Computed values

Q: What does r2SCAN give for the erbium copper selenide ErCu3Se3 in P-31m, trigonal?
A: The formation energy is -0.87 eV per atom.

Task: estimate the r2SCAN+U result for Pb2WO5 in C2/m.
Answer: formation energy -1.84 eV per atom

Task: estimate the r2SCAN+rVV10 result for xilingolite (Pb3Bi2S6).
Answer: formation energy -0.57 eV per atom

Q: What does r2SCAN+rVV10 give for Hf2SiAs3 in P-4m2?
A: The formation energy is -0.83 eV per atom.

Q: What does r2SCAN give for L12 Ni3Ge?
A: The formation energy is -0.24 eV per atom.
When it is measured, the formation enthalpy is -117 kJ/mol.

Task: estimate the r2SCAN result for the K-Rh-Cd compound KRhCd3 in Imma, orthorhombic.
Answer: formation energy -0.13 eV per atom

Q: What does r2SCAN give for V3Cr3Ge2 in R32 (no spin)?
A: The formation energy is -0.21 eV per atom.

Task: estimate the optB88-vdW result for the manganese tin iodide MnSn2I6 in C2/m, monoclinic.
Answer: formation energy -0.49 eV per atom

Q: What does HSE06 give for CaCu3Ni4V16O48 in C2?
A: The formation energy is -2.20 eV per atom.

Task: estimate the r2SCAN result for α-NaVO3 in C2/c.
Answer: formation energy -2.50 eV per atom
Experimentally, NaVO3 (C2/c) has a formation enthalpy of -1151 kJ/mol (298 K).

Task: estimate the r2SCAN+rVV10 result for the potassium gadolinium iodide K3GdI6 in C2, monoclinic.
Answer: formation energy -1.63 eV per atom

Q: What does r2SCAN+rVV10 give for the Er-Co-Ga compound ErCoGa in Pnma, orthorhombic?
A: The formation energy is -0.50 eV per atom.